Relaxed structures from a DFT study of an adatom of Nb on free-standing monolayer 2H-MoS2

They can include metastable forms and reference structures, such as a clean host or a free molecule. Learned potentials proposed many of the starting structures, and made any amorphous part.

A slab (Mo36NbS72, charge +2, net moment 3 μB), relaxed in r2SCAN+rVV10:
109
Lattice="19.0338 0 0 -9.5169 16.4837 0 0 0 19" pbc="T T F"
S 3.177 1.834 7.136
S 6.344 1.835 7.119
S 9.517 1.834 7.108
S 12.69 1.835 7.119
S 15.857 1.834 7.136
S -1.591 4.567 7.134
S 1.592 4.567 7.134
S 4.762 4.576 7.119
S 7.932 4.579 7.107
S 11.102 4.579 7.107
S 14.273 4.576 7.119
S -3.174 7.322 7.112
S 0.001 7.315 7.117
S 3.175 7.322 7.112
S 6.348 7.324 7.108
S 9.517 7.325 7.107
S 12.687 7.324 7.108
S -4.763 10.073 7.112
S -1.588 10.072 7.108
S 1.589 10.072 7.108
S 4.764 10.073 7.112
S 7.935 10.072 7.119
S 11.1 10.072 7.119
S -6.356 12.822 7.134
S -3.182 12.826 7.116
S 0 12.823 7.108
S 3.182 12.826 7.116
S 6.357 12.822 7.134
S 9.517 12.815 7.136
S -4.765 15.578 7.134
S -1.588 15.572 7.112
S 1.589 15.572 7.112
S 4.766 15.578 7.134
S 0 1.834 7.16
S -7.928 15.567 7.16
S 7.929 15.567 7.16
Mo 0.001 0 8.689
Mo 3.186 0.022 8.708
Mo 6.352 0.005 8.678
Mo 9.517 0.004 8.667
Mo 12.682 0.005 8.678
Mo 15.849 0.022 8.708
Mo 1.612 2.747 8.709
Mo 17.423 2.747 8.709
Mo 4.77 2.753 8.689
Mo 7.935 2.751 8.669
Mo 11.099 2.751 8.669
Mo 14.265 2.753 8.688
Mo 0.001 5.489 8.685
Mo 3.181 5.498 8.678
Mo 6.351 5.496 8.669
Mo 9.517 5.494 8.665
Mo 12.684 5.496 8.669
Mo 15.854 5.498 8.678
Mo -1.587 8.24 8.667
Mo 1.588 8.24 8.667
Mo 4.762 8.24 8.667
Mo 7.933 8.236 8.669
Mo 11.102 8.236 8.669
Mo 14.273 8.24 8.667
Mo -3.174 10.988 8.667
Mo 0 10.989 8.663
Mo 3.175 10.988 8.667
Mo 6.346 10.98 8.678
Mo 9.517 10.977 8.688
Mo 12.689 10.98 8.678
Mo -4.763 13.739 8.684
Mo -1.586 13.739 8.667
Mo 1.587 13.739 8.667
Mo 4.763 13.739 8.684
Mo 7.944 13.714 8.708
Mo 11.091 13.714 8.708
S 6.364 1.837 10.235
S 9.517 1.834 10.225
S 12.67 1.837 10.235
S -1.6 4.601 10.243
S 1.601 4.601 10.243
S 4.774 4.593 10.235
S 7.937 4.582 10.225
S 11.098 4.582 10.225
S 14.261 4.592 10.235
S -3.176 7.334 10.227
S 0.001 7.332 10.228
S 3.177 7.334 10.227
S 6.347 7.325 10.225
S 9.517 7.32 10.225
S 12.687 7.325 10.225
S -4.753 10.066 10.227
S -1.585 10.074 10.221
S 1.586 10.074 10.221
S 4.754 10.066 10.227
S 7.927 10.054 10.235
S 11.108 10.054 10.235
S -6.332 12.797 10.243
S -3.167 12.817 10.228
S 0 12.819 10.221
S 3.167 12.817 10.228
S 6.333 12.797 10.243
S -4.732 15.569 10.243
S -1.577 15.567 10.227
S 1.578 15.567 10.227
S 4.732 15.569 10.243
S 3.204 1.849 10.263
S 15.831 1.849 10.263
S 0 1.86 10.27
S 9.517 12.785 10.263
S -7.905 15.553 10.269
S 7.906 15.554 10.268
Nb 0 -0.001 11.893

A slab (Mo36NbS72, charge +2, net moment 1 μB), relaxed in r2SCAN+rVV10:
109
Lattice="19.0338 0 0 -9.5169 16.4837 0 0 0 19" pbc="T T F"
S -0.002 1.832 7.236
S 3.179 1.837 7.197
S 6.346 1.836 7.186
S 9.519 1.836 7.178
S 12.692 1.838 7.191
S 15.86 1.836 7.211
S -1.589 4.571 7.213
S 1.588 4.575 7.205
S 4.763 4.579 7.188
S 7.934 4.582 7.178
S 11.105 4.582 7.182
S 14.275 4.577 7.197
S -3.175 7.322 7.192
S -0.002 7.315 7.194
S 3.174 7.324 7.185
S 6.35 7.327 7.182
S 9.52 7.328 7.184
S 12.688 7.326 7.188
S -4.763 10.072 7.192
S -1.59 10.07 7.186
S 1.587 10.07 7.182
S 4.763 10.071 7.185
S 7.938 10.074 7.197
S 11.1 10.074 7.2
S -6.354 12.819 7.213
S -3.181 12.822 7.191
S -0.001 12.82 7.18
S 3.179 12.823 7.186
S 6.353 12.817 7.205
S 9.519 12.819 7.219
S -7.928 15.563 7.234
S -4.758 15.571 7.2
S -1.586 15.57 7.18
S 1.586 15.571 7.18
S 4.759 15.575 7.201
S 7.922 15.561 7.233
Mo 6.355 0.005 8.744
Mo 9.517 0.004 8.736
Mo 12.679 0.005 8.747
Mo 7.936 2.752 8.737
Mo 11.1 2.752 8.741
Mo 3.181 5.499 8.748
Mo 6.351 5.496 8.739
Mo 9.518 5.495 8.739
Mo 12.685 5.496 8.746
Mo -1.587 8.24 8.747
Mo 1.588 8.24 8.742
Mo 4.762 8.239 8.74
Mo 7.933 8.237 8.745
Mo 11.102 8.237 8.748
Mo 14.273 8.24 8.748
Mo -3.173 10.988 8.746
Mo 0 10.988 8.738
Mo 3.173 10.987 8.74
Mo -1.586 13.738 8.739
Mo 1.585 13.738 8.738
Mo 3.192 0.026 8.769
Mo 15.841 0.015 8.776
Mo 1.616 2.747 8.774
Mo 17.426 2.748 8.787
Mo 4.769 2.753 8.755
Mo 14.267 2.752 8.764
Mo 0 5.491 8.761
Mo 15.855 5.497 8.758
Mo 6.344 10.978 8.753
Mo 9.517 10.98 8.769
Mo 12.69 10.981 8.759
Mo -4.759 13.737 8.758
Mo 4.758 13.736 8.754
Mo 7.93 13.714 8.785
Mo 11.1 13.717 8.79
Mo 9.511 16.477 8.774
S 0.015 1.844 10.339
S 3.203 1.847 10.329
S 6.364 1.837 10.302
S 9.516 1.834 10.295
S 12.669 1.835 10.307
S 15.834 1.843 10.337
S -1.597 4.6 10.323
S 1.604 4.598 10.314
S 4.774 4.591 10.304
S 7.936 4.581 10.296
S 11.097 4.58 10.3
S 14.262 4.59 10.313
S -3.175 7.333 10.308
S 0.002 7.333 10.306
S 3.177 7.332 10.301
S 6.347 7.323 10.298
S 9.516 7.319 10.302
S 12.687 7.324 10.305
S -4.751 10.066 10.308
S -1.583 10.075 10.299
S 1.586 10.074 10.296
S 4.751 10.064 10.301
S 7.925 10.054 10.312
S 11.108 10.055 10.316
S -6.325 12.799 10.324
S -3.163 12.819 10.303
S 0.001 12.82 10.294
S 3.164 12.817 10.299
S 6.322 12.793 10.318
S 9.515 12.794 10.34
S 7.87 15.542 10.344
S -7.897 15.573 10.331
S -4.729 15.573 10.31
S -1.577 15.569 10.297
S 1.575 15.567 10.297
S 4.724 15.566 10.312
Nb -9.506 16.481 11.822

A slab (Mo36NbS72, charge +2, net moment 3 μB), relaxed in r2SCAN+rVV10:
109
Lattice="19.0338 0 0 -9.5169 16.4837 0 0 0 19" pbc="T T F"
S 0.019 1.842 7.108
S 3.173 1.845 7.101
S 6.345 1.837 7.085
S 9.519 1.837 7.086
S 12.692 1.845 7.104
S 15.845 1.842 7.11
S -1.586 4.585 7.091
S 1.598 4.571 7.102
S 4.762 4.58 7.09
S 7.932 4.581 7.085
S 11.101 4.58 7.092
S 14.264 4.571 7.104
S -3.177 7.321 7.086
S 0.004 7.321 7.086
S 3.177 7.323 7.085
S 6.348 7.324 7.084
S 9.515 7.324 7.085
S 12.684 7.322 7.087
S -4.763 10.07 7.08
S -1.585 10.07 7.077
S 1.591 10.071 7.079
S 4.764 10.071 7.086
S 7.931 10.069 7.091
S 11.098 10.07 7.086
S -6.35 12.819 7.086
S -3.174 12.822 7.077
S 0.004 12.822 7.077
S 3.18 12.821 7.086
S 6.357 12.815 7.102
S 9.506 12.813 7.103
S 7.933 15.548 7.108
S -7.924 15.564 7.089
S -4.76 15.574 7.085
S -1.585 15.573 7.08
S 1.591 15.575 7.086
S 4.755 15.565 7.091
Mo 6.347 0.003 8.64
Mo 9.517 0.003 8.641
Mo -1.585 2.765 8.642
Mo 7.932 2.751 8.643
Mo 6.348 5.496 8.645
Mo 9.514 5.496 8.646
Mo -1.586 8.24 8.638
Mo 1.59 8.241 8.64
Mo 4.762 8.24 8.642
Mo 7.931 8.237 8.645
Mo 11.099 8.239 8.643
Mo 14.271 8.241 8.641
Mo -3.173 10.988 8.633
Mo 0.002 10.989 8.633
Mo 3.175 10.987 8.64
Mo 12.687 10.985 8.641
Mo -4.759 13.737 8.638
Mo -1.585 13.738 8.633
Mo 1.589 13.738 8.638
Mo -9.5 16.476 8.641
Mo 6.332 16.475 8.641
Mo 3.176 0.004 8.651
Mo 12.689 0.005 8.652
Mo 1.61 2.76 8.679
Mo 4.768 2.752 8.652
Mo 11.095 2.751 8.654
Mo 14.255 2.76 8.682
Mo 0.006 5.495 8.651
Mo 3.181 5.5 8.652
Mo 12.681 5.5 8.654
Mo 15.856 5.494 8.652
Mo 6.345 10.979 8.653
Mo 9.518 10.978 8.653
Mo 4.762 13.732 8.652
Mo 7.932 13.711 8.68
Mo 11.102 13.731 8.651
S -0.012 1.823 10.212
S 3.203 1.833 10.215
S 6.355 1.831 10.202
S 9.507 1.83 10.203
S 12.661 1.832 10.217
S 15.879 1.822 10.214
S -1.585 4.594 10.208
S 1.602 4.603 10.215
S 4.771 4.585 10.208
S 7.931 4.58 10.202
S 11.092 4.585 10.209
S 14.26 4.604 10.218
S -3.174 7.334 10.199
S 0.003 7.334 10.198
S 3.177 7.335 10.202
S 6.346 7.325 10.202
S 9.515 7.325 10.203
S 12.684 7.335 10.203
S -4.756 10.074 10.194
S -1.585 10.075 10.19
S 1.585 10.075 10.194
S 4.753 10.065 10.202
S 7.931 10.059 10.209
S 11.109 10.064 10.203
S -6.338 12.814 10.199
S -3.17 12.82 10.19
S 0 12.82 10.19
S 3.167 12.815 10.199
S 6.332 12.794 10.216
S 9.532 12.794 10.215
S -7.917 15.56 10.206
S -4.75 15.565 10.198
S -1.585 15.565 10.194
S 1.58 15.566 10.199
S 4.748 15.561 10.207
S 7.932 15.585 10.211
Nb 17.453 0.91 11.923

A slab (Mo36NbS72, net moment 5 μB), relaxed in r2SCAN+rVV10:
109
Lattice="19.0338 0 0 -9.5169 16.4837 0 0 0 19" pbc="T T F"
S 3.17 1.83 7.239
S 6.34 1.832 7.213
S 9.517 1.832 7.202
S 12.695 1.832 7.213
S 15.864 1.83 7.239
S -1.585 4.569 7.225
S 1.586 4.569 7.225
S 4.757 4.574 7.213
S 7.93 4.578 7.202
S 11.104 4.578 7.203
S 14.278 4.574 7.213
S -3.172 7.324 7.203
S 0 7.319 7.207
S 3.172 7.324 7.203
S 6.346 7.325 7.202
S 9.517 7.327 7.202
S 12.689 7.325 7.202
S -4.759 10.074 7.203
S -1.586 10.073 7.199
S 1.587 10.073 7.199
S 4.76 10.074 7.203
S 7.934 10.077 7.213
S 11.101 10.077 7.213
S -6.352 12.826 7.225
S -3.177 12.823 7.207
S 0.001 12.821 7.199
S 3.178 12.824 7.207
S 6.353 12.826 7.225
S 9.518 12.823 7.239
S -4.766 15.572 7.225
S -1.587 15.568 7.203
S 1.588 15.568 7.203
S 4.767 15.572 7.225
S 0 1.807 7.298
S -7.951 15.58 7.298
S 7.952 15.58 7.298
Mo 3.196 0.011 8.804
Mo 6.353 -0.001 8.768
Mo 9.517 -0.001 8.757
Mo 12.681 -0.001 8.769
Mo 15.839 0.011 8.805
Mo 7.934 2.748 8.761
Mo 11.101 2.748 8.761
Mo 1.608 2.761 8.804
Mo 4.766 2.751 8.78
Mo 14.269 2.751 8.781
Mo 17.426 2.761 8.805
Mo -3.175 5.502 8.768
Mo 0 5.499 8.777
Mo 3.176 5.502 8.768
Mo 6.347 5.496 8.76
Mo 9.517 5.494 8.757
Mo 12.688 5.496 8.761
Mo -4.758 8.242 8.757
Mo -1.586 8.244 8.758
Mo 1.587 8.244 8.758
Mo 4.759 8.242 8.757
Mo 7.931 8.239 8.76
Mo 11.104 8.239 8.761
Mo -6.339 10.982 8.768
Mo -3.17 10.988 8.758
Mo 0.001 10.989 8.754
Mo 3.171 10.988 8.758
Mo 6.34 10.982 8.768
Mo 9.517 10.981 8.781
Mo -4.754 13.734 8.777
Mo -1.584 13.735 8.758
Mo 1.585 13.735 8.758
Mo 4.755 13.734 8.778
Mo 7.93 13.71 8.804
Mo 11.105 13.71 8.804
Mo 0.001 0 8.86
S 6.359 1.833 10.325
S 9.517 1.831 10.315
S 12.675 1.833 10.325
S -1.598 4.612 10.339
S 1.599 4.612 10.339
S 4.767 4.59 10.324
S 7.934 4.58 10.314
S 11.1 4.58 10.315
S 14.267 4.59 10.325
S -3.173 7.336 10.317
S 0.001 7.338 10.319
S 3.174 7.336 10.317
S 6.344 7.326 10.315
S 9.517 7.322 10.315
S 12.69 7.326 10.315
S -4.75 10.067 10.317
S -1.583 10.074 10.312
S 1.584 10.074 10.312
S 4.751 10.067 10.317
S 7.925 10.06 10.325
S 11.11 10.06 10.325
S -6.321 12.793 10.339
S -3.161 12.814 10.319
S 0.001 12.817 10.312
S 3.162 12.814 10.319
S 6.322 12.793 10.339
S -4.723 15.561 10.339
S -1.576 15.564 10.317
S 1.577 15.564 10.317
S 4.724 15.561 10.339
S 3.196 1.845 10.356
S 15.839 1.845 10.356
S 9.518 12.793 10.356
S 0.001 1.956 10.461
S -7.822 15.505 10.461
S 7.823 15.505 10.461
Nb 0.001 -0.001 11.801

A slab (Mo36NbS72, net moment 3 μB), relaxed in r2SCAN+rVV10:
109
Lattice="19.0338 0 0 -9.5169 16.4837 0 0 0 19" pbc="T T F"
S 3.171 1.83 7.269
S 6.346 1.832 7.254
S 9.524 1.833 7.256
S 12.701 1.832 7.283
S 15.856 1.807 7.329
S -0.012 1.852 7.31
S -1.597 4.57 7.286
S 1.585 4.587 7.264
S 4.76 4.578 7.254
S 7.936 4.581 7.253
S 11.108 4.579 7.265
S 14.277 4.569 7.284
S -3.177 7.323 7.267
S -0.005 7.324 7.26
S 3.173 7.332 7.251
S 6.35 7.33 7.256
S 9.52 7.33 7.265
S 12.688 7.325 7.27
S -4.763 10.07 7.267
S -1.589 10.071 7.256
S 1.587 10.076 7.254
S 4.762 10.081 7.262
S 7.938 10.082 7.283
S 11.096 10.079 7.284
S -6.357 12.814 7.286
S -3.176 12.816 7.26
S 0.003 12.819 7.254
S 3.184 12.827 7.274
S 6.36 12.839 7.313
S 9.494 12.827 7.329
S -7.918 15.546 7.31
S -4.751 15.562 7.264
S -1.58 15.565 7.251
S 1.595 15.567 7.262
S 4.783 15.571 7.313
S 7.976 15.593 7.446
Mo 9.517 -0.002 8.81
Mo 7.934 2.748 8.808
Mo 11.1 2.748 8.822
Mo 1.602 2.775 8.838
Mo 4.765 2.75 8.816
Mo -3.177 5.504 8.835
Mo 0 5.503 8.826
Mo 3.178 5.506 8.811
Mo 6.347 5.496 8.808
Mo 9.517 5.494 8.816
Mo 12.687 5.495 8.828
Mo -4.758 8.241 8.824
Mo -1.588 8.244 8.817
Mo 1.585 8.244 8.809
Mo 4.758 8.242 8.81
Mo 7.931 8.238 8.822
Mo 11.103 8.238 8.828
Mo -6.338 10.979 8.835
Mo -3.171 10.986 8.817
Mo -0.001 10.988 8.81
Mo 3.168 10.986 8.817
Mo 6.336 10.978 8.837
Mo -4.751 13.732 8.826
Mo -1.584 13.733 8.809
Mo 1.582 13.733 8.817
Mo -6.312 16.482 8.838
Mo -3.159 16.482 8.811
Mo 3.159 16.481 8.837
Mo 15.828 0.003 8.922
Mo 0.105 0.06 8.869
Mo 14.268 2.751 8.86
Mo 17.419 2.76 8.861
Mo 9.517 10.98 8.86
Mo 4.75 13.731 8.859
Mo 7.918 13.705 8.922
Mo 11.1 13.704 8.862
S 3.192 1.843 10.381
S 6.355 1.833 10.365
S 9.511 1.829 10.368
S 12.666 1.833 10.394
S 0.016 1.925 10.449
S 15.841 1.855 10.442
S -1.591 4.612 10.395
S 1.604 4.614 10.38
S 4.765 4.586 10.365
S 7.929 4.577 10.366
S 11.096 4.579 10.378
S 14.267 4.596 10.396
S -3.171 7.338 10.383
S 0.002 7.337 10.373
S 3.174 7.334 10.366
S 6.34 7.321 10.368
S 9.514 7.318 10.378
S 12.689 7.326 10.382
S -4.747 10.067 10.383
S -1.583 10.075 10.371
S 1.58 10.071 10.368
S 4.743 10.058 10.377
S 7.921 10.052 10.394
S 11.114 10.056 10.396
S -6.318 12.799 10.395
S -3.161 12.816 10.373
S -0.005 12.816 10.368
S 3.149 12.807 10.387
S 6.302 12.763 10.426
S 9.528 12.79 10.442
S -7.841 15.534 10.448
S -4.719 15.565 10.38
S -1.578 15.564 10.366
S 1.566 15.561 10.377
S 4.688 15.559 10.426
S 7.615 15.385 10.761
Nb 9.412 16.423 11.749

A slab (Mo36NbS72, net moment 1 μB), relaxed in r2SCAN+rVV10:
109
Lattice="19.0338 0 0 -9.5169 16.4837 0 0 0 19" pbc="T T F"
S 3.167 1.821 7.413
S 6.343 1.824 7.376
S 9.521 1.824 7.377
S 12.697 1.822 7.416
S 1.575 4.577 7.414
S 4.753 4.575 7.372
S 7.931 4.575 7.359
S 11.11 4.575 7.373
S 14.288 4.576 7.417
S -3.167 7.31 7.404
S -0.005 7.31 7.402
S 3.165 7.327 7.375
S 6.342 7.327 7.359
S 9.521 7.327 7.359
S 12.698 7.326 7.377
S -4.755 10.074 7.385
S -1.586 10.068 7.39
S 1.584 10.075 7.384
S 4.754 10.079 7.375
S 7.932 10.079 7.371
S 11.109 10.078 7.376
S -6.354 12.833 7.402
S -3.176 12.822 7.39
S 0.005 12.823 7.39
S 3.183 12.833 7.402
S 6.34 12.831 7.413
S 9.523 12.83 7.412
S -4.774 15.57 7.402
S -1.586 15.564 7.385
S 1.603 15.571 7.404
S -0.012 1.826 7.52
S 15.877 1.823 7.527
S -1.587 4.532 7.477
S -7.971 15.592 7.474
S 4.798 15.593 7.476
S 7.93 15.579 7.516
Mo 7.931 2.747 8.923
Mo 4.773 2.751 8.941
Mo 11.09 2.751 8.942
Mo 3.183 5.504 8.94
Mo 6.348 5.496 8.916
Mo 9.515 5.496 8.916
Mo 12.679 5.504 8.942
Mo -4.758 8.245 8.943
Mo 1.587 8.245 8.942
Mo 4.759 8.241 8.922
Mo 7.931 8.238 8.915
Mo 11.104 8.241 8.923
Mo -6.341 10.988 8.942
Mo -3.171 10.989 8.943
Mo 0 10.989 8.943
Mo 3.17 10.987 8.941
Mo 6.342 10.975 8.94
Mo 9.521 10.975 8.94
Mo -1.586 13.735 8.943
Mo -3.169 16.481 8.942
Mo -0.002 16.481 8.943
Mo 3.185 0.004 8.982
Mo 12.676 0.004 8.985
Mo 1.635 2.771 8.994
Mo 14.23 2.772 8.998
Mo 0.009 5.503 8.983
Mo 15.852 5.503 8.985
Mo -1.585 8.243 8.954
Mo -4.757 13.735 8.954
Mo 1.585 13.735 8.954
Mo 4.756 13.724 8.982
Mo 7.933 13.682 8.992
Mo 11.106 13.724 8.981
Mo 15.894 0.01 9.068
Mo 19.002 0.016 9.064
Mo 17.453 2.717 9.07
S 3.236 1.841 10.531
S 6.361 1.835 10.49
S 9.501 1.836 10.49
S 12.626 1.842 10.533
S 1.628 4.626 10.53
S 4.78 4.59 10.486
S 7.931 4.583 10.472
S 11.082 4.591 10.488
S 14.234 4.627 10.532
S -3.177 7.349 10.518
S 0.007 7.348 10.517
S 3.185 7.337 10.489
S 6.349 7.324 10.471
S 9.513 7.324 10.472
S 12.677 7.338 10.49
S 7.931 10.049 10.486
S -4.757 10.074 10.499
S -1.585 10.079 10.502
S 1.586 10.073 10.498
S 4.755 10.057 10.489
S 11.108 10.057 10.489
S -6.328 12.805 10.516
S -3.167 12.817 10.502
S -0.005 12.817 10.502
S 3.157 12.804 10.516
S 6.324 12.761 10.529
S 9.54 12.761 10.53
S -7.906 15.553 10.548
S -4.736 15.561 10.517
S -1.586 15.566 10.499
S 1.564 15.561 10.518
S -1.585 4.612 10.552
S 4.732 15.55 10.55
S 0.195 1.948 10.75
S 7.929 15.345 10.743
S 15.656 1.951 10.768
Nb 17.443 0.921 11.641

A slab (Mo36NbS72, charge +1, net moment 4 μB), relaxed in r2SCAN+rVV10:
109
Lattice="19.0338 0 0 -9.5169 16.4837 0 0 0 19" pbc="T T F"
S 3.175 1.831 7.204
S 6.343 1.835 7.18
S 9.518 1.835 7.169
S 12.692 1.834 7.181
S 15.86 1.831 7.206
S -1.589 4.567 7.199
S 1.589 4.568 7.198
S 4.76 4.577 7.182
S 7.932 4.582 7.171
S 11.103 4.582 7.172
S 14.274 4.576 7.184
S -3.174 7.322 7.176
S 0 7.315 7.181
S 3.175 7.323 7.176
S 6.348 7.328 7.174
S 9.517 7.33 7.175
S 12.686 7.327 7.175
S -4.763 10.074 7.177
S -1.588 10.069 7.171
S 1.588 10.07 7.171
S 4.763 10.074 7.177
S 7.936 10.079 7.189
S 11.098 10.079 7.189
S -6.357 12.825 7.201
S -3.18 12.822 7.178
S 0 12.819 7.168
S 3.18 12.822 7.178
S 6.356 12.825 7.201
S 9.517 12.824 7.218
S -4.765 15.571 7.194
S -1.588 15.569 7.171
S 1.588 15.569 7.171
S 4.765 15.571 7.195
S 0 1.812 7.255
S -7.944 15.574 7.259
S 7.944 15.574 7.259
Mo 6.354 0.002 8.737
Mo 9.517 0.001 8.725
Mo 12.68 0.002 8.738
Mo 4.77 2.752 8.75
Mo 7.935 2.751 8.729
Mo 11.1 2.751 8.729
Mo 0 5.491 8.749
Mo 3.179 5.5 8.741
Mo 6.35 5.497 8.732
Mo 9.517 5.496 8.729
Mo 12.685 5.497 8.733
Mo 15.855 5.5 8.742
Mo -1.587 8.24 8.731
Mo 1.587 8.24 8.731
Mo 4.76 8.241 8.731
Mo 7.932 8.24 8.736
Mo 11.102 8.24 8.736
Mo 14.274 8.241 8.732
Mo -6.342 10.982 8.744
Mo -3.172 10.987 8.73
Mo 0 10.987 8.725
Mo 3.172 10.987 8.73
Mo 6.342 10.982 8.744
Mo -4.756 13.735 8.749
Mo -1.585 13.735 8.727
Mo 1.585 13.735 8.727
Mo 4.756 13.735 8.749
Mo 3.197 0.009 8.775
Mo 15.838 0.008 8.776
Mo 1.619 2.752 8.773
Mo 14.265 2.752 8.751
Mo 17.416 2.752 8.775
Mo 9.517 10.982 8.76
Mo 7.93 13.718 8.782
Mo 11.104 13.719 8.783
Mo 9.517 16.468 8.816
S 3.206 1.844 10.325
S 6.364 1.835 10.294
S 9.517 1.832 10.283
S 12.67 1.834 10.295
S 15.829 1.843 10.327
S 0.002 1.869 10.324
S -1.6 4.604 10.309
S 1.601 4.604 10.308
S 4.772 4.591 10.297
S 7.936 4.581 10.286
S 11.098 4.581 10.287
S 14.263 4.591 10.298
S -3.175 7.335 10.291
S 0 7.333 10.292
S 3.176 7.334 10.291
S 6.346 7.326 10.289
S 9.517 7.322 10.29
S 12.688 7.326 10.289
S -4.75 10.066 10.291
S -1.584 10.073 10.284
S 1.584 10.073 10.284
S 4.75 10.066 10.291
S 7.924 10.059 10.302
S 11.109 10.059 10.303
S -6.321 12.795 10.313
S -3.161 12.815 10.29
S 0 12.818 10.282
S 3.161 12.815 10.29
S 6.322 12.794 10.314
S 9.517 12.797 10.335
S -4.719 15.563 10.309
S -1.575 15.565 10.285
S 1.575 15.565 10.285
S 4.719 15.563 10.31
S -7.816 15.52 10.424
S 7.817 15.519 10.422
Nb 9.516 16.47 11.832

A slab (Mo36NbS72, charge +1, net moment 2 μB), relaxed in r2SCAN+rVV10:
109
Lattice="19.0338 0 0 -9.5169 16.4837 0 0 0 19" pbc="T T F"
S 3.183 1.837 7.221
S 6.354 1.835 7.213
S 9.528 1.835 7.216
S 12.703 1.834 7.245
S 1.588 4.58 7.229
S 4.767 4.583 7.213
S 7.942 4.584 7.212
S 11.112 4.58 7.227
S 14.278 4.568 7.25
S -3.178 7.319 7.234
S -0.006 7.316 7.226
S 3.174 7.329 7.212
S 6.354 7.333 7.216
S 9.523 7.332 7.227
S 12.689 7.325 7.235
S -4.767 10.071 7.234
S -1.593 10.069 7.222
S 1.585 10.072 7.216
S 4.763 10.079 7.223
S 7.94 10.083 7.245
S 11.096 10.08 7.25
S -3.183 12.819 7.226
S -0.001 12.819 7.216
S 3.182 12.825 7.233
S -4.756 15.568 7.229
S -1.582 15.567 7.212
S 1.594 15.568 7.223
S -0.006 1.841 7.271
S 15.859 1.809 7.292
S -1.597 4.56 7.258
S -6.366 12.82 7.258
S 6.36 12.835 7.274
S 9.497 12.829 7.293
S -7.925 15.557 7.27
S 4.779 15.573 7.274
S 7.944 15.575 7.365
Mo 0.049 0.027 8.812
Mo 3.202 0.027 8.794
Mo 6.358 0.004 8.773
Mo 9.517 0.001 8.771
Mo 12.675 0 8.8
Mo 14.269 2.749 8.825
Mo 17.423 2.745 8.837
Mo 1.625 2.759 8.794
Mo 4.775 2.756 8.777
Mo 7.939 2.752 8.768
Mo 11.102 2.75 8.785
Mo 0.002 5.492 8.793
Mo 3.183 5.503 8.773
Mo 6.353 5.498 8.768
Mo 9.521 5.496 8.778
Mo 12.688 5.495 8.793
Mo 15.857 5.499 8.803
Mo -4.759 8.241 8.791
Mo -1.588 8.24 8.783
Mo 1.586 8.24 8.772
Mo 4.76 8.24 8.771
Mo 7.933 8.239 8.785
Mo 11.103 8.239 8.793
Mo -3.175 10.987 8.783
Mo -0.003 10.987 8.772
Mo 3.168 10.985 8.778
Mo 6.338 10.976 8.8
Mo 9.516 10.982 8.825
Mo 12.691 10.982 8.803
Mo -4.759 13.738 8.793
Mo -1.587 13.736 8.772
Mo 1.581 13.734 8.778
Mo 4.748 13.73 8.818
Mo 11.089 13.715 8.837
Mo 7.914 13.715 8.885
Mo 6.318 16.478 8.885
S 6.363 1.838 10.327
S 9.513 1.831 10.33
S 3.211 1.853 10.348
S 1.611 4.602 10.34
S 4.774 4.591 10.327
S 7.934 4.58 10.328
S 11.096 4.58 10.342
S -3.172 7.336 10.349
S 0.004 7.332 10.338
S 3.176 7.331 10.328
S 6.343 7.321 10.33
S 9.515 7.318 10.342
S 12.689 7.325 10.349
S -4.749 10.068 10.349
S -1.584 10.074 10.335
S 1.58 10.069 10.33
S 4.743 10.056 10.339
S -3.165 12.82 10.338
S -0.007 12.817 10.33
S 3.148 12.806 10.347
S -4.726 15.577 10.34
S -1.58 15.568 10.328
S 1.564 15.562 10.339
S 12.665 1.833 10.359
S 15.837 1.849 10.407
S 0.033 1.877 10.377
S -1.59 4.605 10.363
S 14.265 4.594 10.363
S 7.921 10.05 10.359
S 11.112 10.056 10.363
S -6.324 12.803 10.363
S 6.298 12.764 10.386
S 9.52 12.79 10.407
S -7.874 15.573 10.377
S 4.687 15.556 10.386
S 7.639 15.399 10.678
Nb 9.413 16.423 11.788
